Simulation summary

* SnSi$_3$C$_4$ (Amm2, #38), +4.5% uniaxial strain along [001], other dimensions held: GGA-PBE strain energy E$_s$ 22.88 meV per atom, uniaxial stress (tension positive) 13.68 GPa
* PdCs$_2$I$_6$ (I4/mmm, #139): WC (remark: doubtful: the gap is so narrow that the bands may be crossed or inverted) calculated energy gap 0.10 eV
* NbMo3C2N2 (Pmm2): PET-MAD-S 1.6 (machine-learned potential) volume per atom 10.5 Å³/atom
* HZO (HfZrO$_4$) (Pc, #7), +1.5% biaxial strain in the (100) plane: GGA-PBE (remark: doubtful) electron effective mass 1.98 m_e
* SnHf$_3$O$_8$ (P$\bar{4}$m2, #115): r2SCAN meta-GGA calculated E$_g$ (direct) 3.186 eV
* Li2HfO3 (C2/m): GGA-PBEsol calculated energy gap 3.98 eV
* MgSiSb$_2$ (Pna2$_1$, #33): HSE06@PBE calculated energy gap 1.24 eV
* SnGeSe$_4$ (P2$_1$/c, #14), +0.8% uniaxial strain along [010]: GGA-PBEsol volume per atom 25.9 Å³/atom